Calculated properties

bare Au(111) surface, ordered monolayer of the amine C6H7N (R-NH2 → RNH2*, R = phenyl), packing density 4.58 molecules/nm², 2 per supercell by optB88-vdW on rev-vdW-DF2 geometries (remark: this kind of calculation missed its lab check; such changes were mostly too negative; noisy by about 0.05 eV; without the herringbone reconstruction; no molecule is bonded to the surface) => work function shift relative to the uncoated surface -0.72 eV
monoclinic HfO2, Cu–Mg complex (Cu_i–Mg_Hf), charge 0, spin 1/2, about C1 symmetry, nucleus: Hf with 7 O at 2.07 to 2.22 Å and 1 Cu at 2.65 Å, 2.65 Å from the atom with the most spin by r²SCAN on HSE06 geometries => spin density integrated over the atom's Voronoi cell -0.005 electrons
the reaction SiH2Cl* → SiH2* + Cl* on Si/Ti-terminated Ti5Si3(0001) by r²SCAN+rVV10//rev-vdW-DF2 (remark: the same calculation in rev-vdW-DF2 missed its lab check; run without spin, with rev-vdW-DF2's change with spin added; the program warned about an electronic state; the barrier may be too low, as DFT didn't follow the whole path) => barrier height from the adsorbed reactant to the transition state 0.57 eV
a-In-Ga-O (cation ratio In:Ga = 1:2), O atom (neighbours Ga at 1.84 Å (which has 3 O), Ga at 1.85 Å (4 O), In at 2.21 Å (6 O); 2.74 Å from the defect) at an O vacancy (charge +1; the missing O was bonded to 1 In and 2 Ga; nearest metals Ga at 1.6 Å, In at 1.8 Å, Ga at 2.6 Å, Ga at 3.3 Å and In at 3.4 Å) by LAK on r²SCAN geometries (remark: a learned potential made the glass; this form is never the stable one in HSE06) => s-channel spin population in the atom's projector augmented-wave sphere 0.004 electrons, p spin population ρp inside the atom's PAW sphere 0.061 electrons
orthorhombic Si2CN4 (space group Aea2, No. 41), Pd interstitial defect (Pd_i) by r²SCAN with HSE06 band edges (remark: a lower state may be missing) => most positive thermodynamically stable charge state 2 e, lower limit of the stable charge states -2 e
encounter complex of the gas-phase protolysis VOCl3 + (CH3)3CNH2 → VO((CH3)3CNH)Cl2 + HCl, multiplicity: singlet by ωB97X-D3(BJ) => separation of the hydrogen and chlorine atoms between which the reaction forms a bond 2.44 Å, bond order (Mayer) of the H–Cl bond formed on going from reactants to products 0.04
cubic C (space group Fd-3m, No. 227), Zn substitutional (Zn_C), neutral defect with 2 unpaired electrons, concentration 1 × 10²⁰ cm⁻³ by HSE06 (partly with r²SCAN force constants) + T-matrix and Boltzmann transport (remark: the same calculation in r2SCAN missed its lab check; leaves out scattering by the defect's spin or reorientation; rough, as its spin state depends on the k-points) => phonon thermal conductivity kph at 300 K for a Casimir length of 20 nm 60.0 W/m·K, phonon thermal conductivity kph at 300 K for a Casimir length of 100 nm 146 W/m·K, phonon thermal conductivity kph at 300 K for a Casimir length of 1000 nm 235 W/m·K
cassiterite (SnO2), Zn–Ga complex (Zn_Sn–Ga_Sn), charge -2, spin 1/2, about Cs symmetry, nucleus: Sn with 6 O at 2.06 to 2.07 Å, 4.82 Å from the atom with the most spin, mean of 2 alike by HSE06 (remark: the isotropic part lacks core polarization) => a_iso(¹¹⁹Sn) 8.21 MHz, A_dip(¹¹⁹Sn) (A∥ = A_iso + 2A_dip) -0.70 MHz
aqueous reaction Si(OH)2F-NHSiH3 + H2PO4⁻ (Si–N scission, SiN_x cluster model), explicit solvation by 3 further H2O, 1 mol dm⁻³ etchant, by an associative mechanism by r²SCAN-D4/SMD//B3LYP-D4 (remark: this method missed its lab check) => free energy of the product complex with respect to the isolated reactants at 25 °C -37.7 kJ mol⁻¹
amorphous In-Ga-Zn oxide (In:Ga:Zn = 2:3:1), O atom (bonded to 2 In and 1 Ga; to 3 In without the defect; 3.53 Å from the defect) at interstitial H (charge -1; as a hydroxyl; nearest metals Zn at 2.2 Å, In at 2.4 Å, In at 2.6 Å, In at 2.8 Å and Ga at 3.3 Å) by LAK on r²SCAN geometries (remark: such values missed their lab check; a learned potential made the glass; metals trap two of the electrons, and in HSE06 such forms are almost never as stable as charge +1) => C_Q(¹⁷O) 4.25 MHz
otherwise hydrogen-terminated Ge(001) 2x1 surface, reaction AsH2C(CH3)3(g) → AsHC(CH3)3* + H* (dissociative adsorption; AsHC(CH3)3 goes to the Ge atom and H to the Sn atom) at the two atoms of one dimer (bare Ge and bare Sn), 2.56 nm² surface cell by r²SCAN+rVV10 => d(As–Ge) at the TS (bond formed) 2.45 Å, d(H–Sn) at the TS (bond formed) 2.16 Å, R(As-H) in the transition-state geometry, bond broken 1.72 Å, lower bound on the TS imaginary frequency 598 cm-1
4H-SiC (space group P63mc), Mg on Si's site next to vanadium (V, which isn't a vacancy) on Si's site, 4H polytype, charge +1, spin 1, on the hexagonal site of Si and the quasi-cubic site of Si, about Cs symmetry, nucleus: Mg with 4 C at 2.09 to 2.16 Å, part of the defect, 2.12 Å from the atom with the most spin by HSE06 (remark: the isotropic part lacks core polarization) => ²⁵Mg A-tensor eigenvalue closest to zero 9.00 MHz, intermediate-magnitude principal value of the ²⁵Mg hyperfine tensor 9.75 MHz, ²⁵Mg HFC principal component Aii (largest in magnitude) 14.6 MHz
H diffusion along the Σ7 (21-30)[0001] symmetric tilt grain boundary in hcp Ru by RPBE (remark: the same calculation in r2SCAN missed its lab check) => Q ∥ [0001] (incl. any defect formation) 0.13 eV, Q ∥ [4-510] (incl. any defect formation) 0.89 eV, activation energy difference relative to bulk diffusion, along the easiest direction -0.36 eV, activation enthalpy of s·δ·Dgb relative to volume diffusion, lowest-energy direction -0.63 eV
gallium dangling bond back-bonded to three N atoms with an F atom added, near the interface of Si3N4 on the polar faces of GaN, d = 0.6 Å into GaN, interface 1: Ga-polar GaN(0001)/Si3N4 by r²SCAN (remark: one site in one model; the site was built around H, so may be tight; a lower structure may be missing; the passivant also bonds to other atoms; not checked against measurements) => passivation energy referenced to molecular F2 (negative = exothermic, EF at mid-gap of GaN) -4.69 eV, passivation reaction energy (negative if exothermic) from HF, releasing 1/2 H2, Fermi level at mid-gap of GaN -1.88 eV
gaseous PbOCl2, name: dichlorooxolead by binary-encounter-Bethe (BEB) theory on G0W0 levels//ωB97X-D3(BJ) (remark: not checked against measurements; too low, as an outer core shell is left out) => total electron-impact ionization cross section at 100 eV 11.6 Å², total electron-impact ionization cross section at 200 eV 9.01 Å², total electron-impact ionization cross section at 500 eV 5.21 Å², total electron-impact ionization cross section at 1000 eV 3.13 Å²
InN (space group P63mc) with 1.39% C occupancy of the In sites (4.5×10²⁰ C atoms per cm³), neutral dopant superlattice, lattice fixed at the undoped r2SCAN value, Cs site, without SOC by TASK on r²SCAN geometries (remark: not checked against measurements) => calculated ⟨E⟩ − Ev of the impurity band in the bandgap 0.34 eV, calculated lowest energy of the dopant-induced band in the gap, referenced to the top of the valence band 0.32 eV, calculated high-energy edge of the impurity band in the forbidden gap, measured from the top of the valence band 0.36 eV, in-gap impurity band filling 100 %, proportion of the impurity-induced gap states residing on carbon 0.0 %, weight on the first coordination shell of C of the impurity band (IB) within the bandgap 56 %